Calculated properties

With GGA-PBEsol, we obtain for YNi2Ga (P63/mmc) (-3% biaxial strain in the (0001) plane) a volume per atom of 15.3 Å3/atom. With PET-MAD-S 1.6+D3(BJ) (machine-learned potential), we obtain for C6H9N3Te2 (P2_1, #4) a volume per atom of 12.1 Å3/atom. Calculations on SrAu5Zn (I-4m2, #119) with BLYP yield a volume per atom of 22.0 Å3/atom. Calculations on In4N3P (Cc, #9) with GFN1-xTB (tight binding) yield a volume per atom of 19.6 Å3/atom. Calculations on Mn5Zn (Cmmm) with PET-OMat-S (machine-learned potential) yield a volume per atom of 11.9 Å3/atom. With GGA-PBEsol, we obtain for Rh2CoAl4 (P4/mmm) a volume per atom of 14.0 Å3/atom. Calculations on C30H20 (P-1) (at 1 GPa) with PET-OMAD-S+D3(BJ) (machine-learned potential) yield a volume per atom of 8.7 Å3/atom. With rev-vdW-DF2, we obtain for WSe3 (P-421m) a volume per atom of 29.9 Å3/atom.